Within HSE06 hybrid DFT, Rb₃MnO₄ (I4̄2m, #121) (at 2 GPa) is found to have a calculated Eg of 3.71 eV.
Within HSE06 hybrid DFT, Pb₅STe₄ (R3̄m, #166) (+1.5% isotropic strain within the (112̄0) plane) is found to have a calculated Eg of 0.98 eV.